Computed values

Compound	Space group	Case	Theory	Spin density integrated over the atom's Voronoi cell [electrons]
beta-Si3N4	-	N self-interstitial (N_{i}), charge 0, spin 1/2, about Cs symmetry, nucleus: Si with 5 N at 1.74 to 1.83 Å, 1.83 Å from the atom with the most spin	r²SCAN on HSE06 geometries	-0.001
4H-SiC	P63mc	vacancy of Si next to interstitial H, 4H polytype, charge -1, spin 1, on the hexagonal site of Si, about C3v symmetry, nucleus: Si with 4 C at 1.83 to 1.90 Å, 1.83 Å from the atom with the most spin, mean of 3 alike	r²SCAN on HSE06 geometries	0.000